a mean-field microkinetic model on optB88-vdW//rev-vdW-DF2 (worse than guessing on published processes) gives thermal ALD of HfN on Hf/N-terminated HfN(100) from HfCpCl3, then NH3 (doses: 10 Pa for 2 s then 100 Pa for 10 s, with 5 s purges) (remark: this model missed its lab check; the model lacks some of a nitride's states, so a lack of growth may be false; growth from the precursor alone may be false; the model has no sink for the precursor's carbon, so any that stays limits growth; saturation is unsure, as dense layers rebuild the surface; no growth of HfN; that may be false, as this functional puts deposition too far uphill) a net per-cycle Hf growth at 100 °C of 0.00 atoms/nm², a net per-cycle N growth at 100 °C of 0.00 atoms/nm², a net per-cycle Hf growth at 200 °C of 0.00 atoms/nm² and a net per-cycle N growth at 200 °C of 0.00 atoms/nm².